crystal & system & method & remark & isotropic ¹⁴N hyperfine coupling a [MHz] & axial ¹⁴N hyperfine coupling b (A∥ = a + 2b) [MHz] \\
\hline
AlN (aluminum nitride) & vacancy–Si defect pair (V_Al–Si_Al), charge -1, spin 1/2, about C1 symmetry, nucleus: N with 4 Al at 1.88 to 1.90 Å, 2.9 Å from the atom with the most spin & r2SCAN on HSE06 geometries & in a test radical the isotropic part was over 25% off the all-electron value & 4.43 & 1.96 \\